At the r²SCAN level, a free-standing (010) slab, 0.91 nm thick, of TiSi in Pnma (5 monolayers) (remark: this method missed its lab check on elements' work functions) shows a workfunction ϕ of 3.93 eV. At the rev-vdW-DF2 level, OH adlayer on the Al-terminated Al3Ta (110) facet (A = 1.4 nm²) (remark: the surface itself rearranges; at best metastable in rev-vdW-DF2) shows a work function Φ at 20.1 nm⁻² of 2.56 eV and a q_Bader per adsorbate (average, 20.1 nm⁻²) of -0.87 e. At the rev-vdW-DF2 level, an adlayer of PhMe on Mo(110) (A = 1.12 nm²) (remark: a forced packing, past saturation) shows a work function Φ at 3.6 nm⁻² of 2.93 eV and a q_Bader per adsorbate (average, 3.6 nm⁻²) of -1.14 e. According to RPBE on rescaled r2SCAN geometries, a free-standing 1.06 nm diameter [010] nanowire of RhSi in Pnma (20 atoms per repeat, as Rh10Si10) (remark: this method missed its lab check on elements' work functions; partly reconstructed from the ideal cut) has a workfunction ϕ of 4.35 eV. At the r2SCAN+rVV10 level, a pseudomorphic Rh overlayer on Ni(111) (2 ML) shows a vacuum level relative to the Fermi level of 5.38 eV, a d_min(first layer–Ni_sub) of 2.58 Å, a q_Bader per atom (first layer) of -0.04 e, an absolute Hirshfeld spin moment per atom of the top layer of 0.12 μ_B and a first moment of the top layer's d-projected DOS relative to E_F of -2.45 eV. According to r2SCAN+rVV10, a pseudomorphic Al overlayer on Au(111) (3 ML) has a vacuum level relative to the Fermi level of 4.06 eV, a d_min(first layer–Au_sub) of 2.64 Å, a q_Bader per atom (first layer) of 0.93 e and an absolute Hirshfeld spin moment per atom of the top layer of 0.00 μ_B. At the RPBE//r2SCAN+rVV10 level, the Cu(111) surface carrying 6.1 adsorbed nitrogen atoms per nm², with no termination before adsorption (cell area 0.66 nm²) (remark: a rebuilt layer, which a real surface needn't reach; r2SCAN+rVV10 missed its lab check on level shifts) shows a vacuum level relative to the Fermi level of 4.60 eV and a work-function difference, modified minus unmodified surface of -0.06 eV. According to RPBE//r2SCAN+rVV10, the TiN(100) surface carrying 2.8 adsorbed chlorine atoms per nm², with no adsorbates beforehand (cell area 0.71 nm²) has a vacuum level relative to the Fermi level of 5.02 eV and a work-function difference, modified minus unmodified surface of 2.39 eV. According to rev-vdW-DF2, layer of Si adatoms on the (10-15) surface of Ru (A = 1.35 nm²) (remark: at best metastable in rev-vdW-DF2) has a work function Φ at 23.6 nm⁻² of 4.67 eV and a q_Bader per adsorbate (average, 23.6 nm⁻²) of 0.24 e. According to r2SCAN+rVV10, a pseudomorphic Ni overlayer on Pd(110) (1 atomic layer) (remark: the slab's magnetism may be an artefact) has a vacuum level relative to the Fermi level of 4.40 eV, a d_min(first layer–Pd_sub) of 2.44 Å, a q_Bader per atom (first layer) of 0.32 e, an absolute Hirshfeld spin moment per atom of the top layer of 1.22 μ_B and a first moment of the top layer's d-projected DOS relative to E_F of -1.87 eV. At the PBEsol on rescaled r2SCAN geometries level, a free-standing 1.75 nm thick (0001) film of MoP in P-6m2 (11 atomic layers, both faces Mo-terminated, with 5.5 F atoms/nm² adsorbed in an ordered layer on the top face) (remark: this method missed its lab check on elements' work functions) shows an average work function of the top and bottom surfaces of 4.44 eV. At the RPBE//r2SCAN+rVV10 level, O-covered cubic TaN(100) at a coverage of 1.3 O atoms/nm², starting from the clean surface (cell area 0.77 nm²) (remark: a rebuilt layer, which a real surface needn't reach; the starting surface has a lower form) shows a vacuum level relative to the Fermi level of 3.79 eV and a work-function difference, modified minus unmodified surface of 0.85 eV. According to rev-vdW-DF2, an adlayer of iPr-amd on Co(0001) (1.33 nm² cell, iPr-amd: N,N'-diisopropylacetamidinate) (remark: at best metastable in rev-vdW-DF2; a forced packing, past saturation; the program warned about an electronic state) has a work function Φ at 3.0 nm⁻² of 3.31 eV and a q_Bader per adsorbate (average, 3.0 nm⁻²) of -0.55 e. At the r2SCAN+rVV10 level, a pseudomorphic Al overlayer on Pd(111) (3 ML) (remark: the slab's magnetism may be an artefact) shows a vacuum level relative to the Fermi level of 3.89 eV, a d_min(first layer–Pd_sub) of 2.51 Å and an absolute Hirshfeld spin moment per atom of the top layer of 0.01 μ_B. At the rev-vdW-DF2 level, OH adlayer on the Si-terminated CoSi2 (111) facet (A = 1.12 nm²) (remark: the surface itself rearranges; may be far too high, as forms that rebuild the surface were set aside) shows a work function Φ at 17.9 nm⁻² of 3.94 eV and a q_Bader per adsorbate (average, 17.9 nm⁻²) of -0.79 e. At the rev-vdW-DF2 level, SiF-covered Rh(211) (A = 1.07 nm²) shows a work function Φ at 7.5 nm⁻² of 6.35 eV, a q_Bader per adsorbate (average, 7.5 nm⁻²) of 0.68 e, a work function Φ at 9.4 nm⁻² of 6.36 eV, a q_Bader per adsorbate (average, 9.4 nm⁻²) of 0.69 e, a work function Φ at 11.2 nm⁻² of 6.45 eV and a q_Bader per adsorbate (average, 11.2 nm⁻²) of 0.69 e. According to rev-vdW-DF2, the Si-terminated ZrSi2(021) surface with an adsorbed CH3 layer (lattice constants c < a < b) (A = 0.92 nm²) (remark: the surface itself rearranges) has a work function Φ at 8.7 nm⁻² of 3.17 eV and a q_Bader per adsorbate (average, 8.7 nm⁻²) of -0.70 e. According to rev-vdW-DF2, an adlayer of CH3 on Al/Ir-terminated IrAl(110) (1.02 nm² cell) has a work function Φ at 1.0 nm⁻² of 5.11 eV, a q_Bader per adsorbate (average, 1.0 nm⁻²) of -0.19 e, a work function Φ at 3.9 nm⁻² of 4.92 eV, a q_Bader per adsorbate (average, 3.9 nm⁻²) of -0.19 e, a work function Φ at 5.9 nm⁻² of 4.75 eV and a q_Bader per adsorbate (average, 5.9 nm⁻²) of -0.21 e. According to rev-vdW-DF2, layer of O adatoms on the (110) surface of W (A = 1.14 nm²) has a work function Φ at 0.9 nm⁻² of 5.04 eV, a q_Bader per adsorbate (average, 0.9 nm⁻²) of -1.12 e, a work function Φ at 2.6 nm⁻² of 5.02 eV, a q_Bader per adsorbate (average, 2.6 nm⁻²) of -1.13 e, a work function Φ at 5.3 nm⁻² of 5.16 eV and a q_Bader per adsorbate (average, 5.3 nm⁻²) of -1.10 e. At the rev-vdW-DF2 level, Al(CH3)/θ-CuAl2(001), Al-terminated surface (A = 1.46 nm²) (remark: the surface itself rearranges) shows a work function Φ at 8.9 nm⁻² of 4.37 eV and a q_Bader per adsorbate (average, 8.9 nm⁻²) of 0.02 e. According to rev-vdW-DF2, atomic C adlayer on Si-terminated tetragonal WSi2(112) (A = 1.24 nm²) (remark: the surface itself rearranges) has a work function Φ at 9.6 nm⁻² of 4.81 eV and a q_Bader per adsorbate (average, 9.6 nm⁻²) of -2.12 e. At the rev-vdW-DF2 level, the CH3C adlayer on the Sc/Si-terminated ScSi(010) surface (c < a < b) (A = 1.16 nm²) shows a work function Φ at 0.9 nm⁻² of 2.94 eV, a q_Bader per adsorbate (average, 0.9 nm⁻²) of -1.72 e, a work function Φ at 1.7 nm⁻² of 2.91 eV, a q_Bader per adsorbate (average, 1.7 nm⁻²) of -1.67 e, a work function Φ at 2.6 nm⁻² of 3.03 eV and a q_Bader per adsorbate (average, 2.6 nm⁻²) of -1.66 e. According to r2SCAN+rVV10, a pseudomorphic Mo overlayer on Mg(0001) (1 atomic layer) has a vacuum level relative to the Fermi level of 3.81 eV, a d_min(first layer–Mg_sub) of 2.86 Å, an absolute Hirshfeld spin moment per atom of the top layer of 2.83 μ_B and a first moment of the top layer's d-projected DOS relative to E_F of 0.12 eV. At the r2SCAN+rVV10 level, single Co atom on S-deficient freestanding monolayer 1T-TiS2, with a closest pair of S atoms removed from the top and bottom surfaces (adatom binding site, substrate supercell of 46 atoms) shows a work function of the face carrying the atom of 5.44 eV.